Ru (space group P63/mmc), interstitial C
functional: r2SCAN
relaxation volume V_rel calculated with a supercell of 216 lattice sites: 8.3 Å³
nearest defect atom–Ru distance: 2.00 Å
net atomic charge of the C defect atom from Bader analysis: -0.90 e

gaseous RuBr2(CO)3, name: dibromotricarbonylruthenium
functional: binary-encounter-Bethe (BEB) theory on Hartree-Fock orbitals with an ωB97M-V threshold
remark: not checked against measurements; Hartree-Fock's electronic state may differ from DFT's
peak electron-impact total ionization cross section (TICS): 19.4 Å²
electron energy at the ionization cross section maximum: 77 eV

reaction Ni(dmap)2(g) + 2 SiH3Cl(g) → NiSi(s) + 2 CH3N(CH3)CH2C(CH3)O(g) + SiCl2(g) + 4 H2(g), dmap: 1-dimethylamino-2-propoxide
functional: RPBE//rev-vdW-DF2
remark: this method missed its lab check, putting depositions too far uphill
electronic energy change of the reaction, ΔE: 0.51 eV
ΔG at 200 °C with each gas at 1 bar: -2.94 eV
ΔG at 300 °C with each gas at 1 bar: -3.56 eV
ΔG at 400 °C with each gas at 1 bar: -4.18 eV

dissociation of adsorbed NbBr2 into NbBr* and Br* on Si-terminated NbSi2(10-12)
functional: harmonic transition-state theory on r²SCAN+rVV10//rev-vdW-DF2
remark: the same calculation in rev-vdW-DF2 missed its lab check on barriers
log10 of the reverse rate constant in s⁻¹ at 300 °C, per site at unit coverages: 8.3

O2(ads) → 2 O(ads) on Ni(111)
functional: rev-vdW-DF2
remark: not checked against measurements
reaction energy with each species adsorbed separately: -3.28 eV

amorphous InGaZnO_x (In/Ga/Zn molar ratio 4/1/1), O atom (of a hydroxyl; neighbours In at 2.12 Å (which has 5 O), In at 2.21 Å (6 O), Zn at 2.36 Å (5 O); H at 0.984 Å; 0.98 Å from the defect) at interstitial H (charge +1; as a hydroxyl; nearest metals Ga at 2.5 Å, In at 2.5 Å, In at 2.5 Å, Zn at 2.7 Å and In at 3.3 Å), 1 eV broadening, energy scale calibrated to ZnO's measured peak
functional: r²SCAN with half a core hole
remark: such values missed their lab check; a learned potential made the glass
O K-edge absorption threshold (taken at a cross-section of 0.25 Mb): 533.22 eV
O K-edge XAS centroid (528–548 eV): 539.94 eV
photon energy of the 1st of 4 absorption maxima at the oxygen K edge: 534.9 eV
energy of the 2nd of 4 peaks in the O K-edge XANES: 537.8 eV
O K-edge absorption peak energy (3rd of 4 peaks): 539.7 eV
4th peak energy in O K-XANES (of 4 peaks): 542.9 eV

gas-phase dissociative ionization e⁻ + SiHMeCl2 → SiMeCl2⁺ + H + 2 e⁻
functional: CCSD(T)//ωB97X-D3(BJ)
remark: not checked against measurements
thermochemical threshold at 0 K: 11.21 eV

MoOCl4 + SiH2Cl2 → MoO(SiHCl2)Cl3 + HCl (silylation, gas phase)
functional: ωB97M-V//ωB97X-D3(BJ)
remark: not checked against measurements
ΔH_rxn at 298 K: 12.7 kJ mol⁻¹
ΔGr at 1 bar and 100 °C: 16.6 kJ mol⁻¹
ΔGr at 1 bar and 200 °C: 18.2 kJ mol⁻¹
ΔGr at 1 bar and 300 °C: 19.8 kJ mol⁻¹
ΔGr at 1 bar and 400 °C: 21.4 kJ mol⁻¹

a-Si3N4 slab terminated by NH2 (4.3 nm⁻²) and NH (4.3 nm⁻²), reaction N-H* + SiH3(NSi2H6) → N-SiH2(NSi2H6)* + H2, 1.16 nm² cell
functional: r²SCAN+rVV10
remark: not checked against measurements; its edge-sharing tetrahedra may be unusually reactive; one patch of a glass that a learned potential made; the slab has a lower form
ΔEr for forming the adsorbed products from the non-interacting reactants: -1.06 eV
E(separated products) − E(separated reactants): -0.98 eV
energy cost of desorbing the volatile by-product: 0.08 eV

Si-N bond breaking by H2O (aqueous, Si3N4 cluster model Si(NH2)(OH)2-NHSiH3), 3 further explicit waters, in pure water, associative path
functional: DLPNO-CCSD(T)/CBS//B3LYP-D4 plus ωB97M-V/SMD solvation
remark: this method missed its lab check; in ωB97M-V/SMD it lies below a neighboring minimum, so is no barrier from that side
relative Gibbs energy of the third transition state (hydrogen transfer, 25 °C, separated reactants = 0): 36.5 kJ mol⁻¹
ΔG(TS4) vs. separated reactants (Si–N cleavage, 25 °C): 22.6 kJ mol⁻¹

clean MgO(100), surface Mg atom (bonded to 5 O, and to O of the adsorbate; 0.1 Å above the adsorbate-free surface's top heavy atom; one of 2 alike) beside intact adsorbed CO2, coverage 0.71 per nm²
functional: r²SCAN ΔSCF on r²SCAN+rVV10 geometries
ΔBE(Mg 2p3/2) vs. the substrate peak: 0.80 eV
initial-state Mg 2p3/2 chemical shift referenced to the substrate signal: 0.50 eV
core-hole screening contribution to the Mg 2p3/2 BE shift relative to the substrate signal: 0.30 eV

N on O's site in amorphous In-Zn oxide (In:Zn = 1:5), at an O site originally bonded to Zn at 1.98 Å, Zn at 2.01 Å, In at 2.16 Å, In at 2.23 Å
functional: HSE06 (relaxed in HSE06)
remark: a learned potential made the glass; not checked against measurements, and a related check on crystals missed; one site in one model
V_O filling energy per ½N2 (charge 0 vacant, -1 occupied, εF at the CBM, negative if energy is released): 0.35 eV
V_O filling energy per ½N2 (charge +2 vacant, -1 occupied, εF at the CBM, negative if energy is released): 0.22 eV

MeSH adsorbed on bare Mo(110), coverage 0.89 per nm², reacted: split into CH3S (on Mo) and H (on Mo), 1 S-H bond opened
functional: r²SCAN+rVV10
remark: this method missed its lab check; other products may be lower
reactive adsorption energy from the gas (negative if exothermic): -3.54 eV

stack of 5 WS2 monolayers arranged AbA, BcB, CaC, AbA, BcB from bottom to top, sites lettered from the bottom, anions in capitals
functional: rev-vdW-DF2
remark: not checked against measurements
VBM relative to the vacuum level above: -5.454 eV
conduction band edge Ec relative to the vacuum level on the upper side: -4.418 eV

ordered Hf0.5Zr0.5O2 (space group P2_1), C atom occupying an O lattice site, an ordered alloy, on the 2a site with 2 Zr + 2 Hf + 4 O neighbours at a mean 2.38 Å
functional: DD-RSH-CAM
remark: this charge state isn't settled
nearest-neighbour distance dNN of C (neighbour: O), charge +6: 1.35 Å
displacement of C from the lattice site in charge state +6: 1.90 Å
nearest-neighbour distance dNN of C (neighbour: O), charge +4: 1.40 Å
displacement of C from the lattice site in charge state +4: 1.44 Å
nearest-neighbour distance dNN of C (neighbour: O), charge +3: 1.38 Å
displacement of C from the lattice site in charge state +3: 1.56 Å

La-doped polar orthorhombic Hf0.5Zr0.5O2 (Pca2₁) with La on 12.5% of cation sites and charge-compensating vacancies on 3.12% of O sites, (001) film at +2% biaxial strain, one quasi-random Hf14Zr14La4O62 cell
functional: r²SCAN+rVV10
remark: the polar phase is strongly distorted
average transverse effective charge Z*T of La: 4.24 e
average transverse effective charge Z*T of Hf: 5.23 e
average transverse effective charge Z*T of Zr: 5.24 e
average transverse effective charge Z*T of O: -2.64 e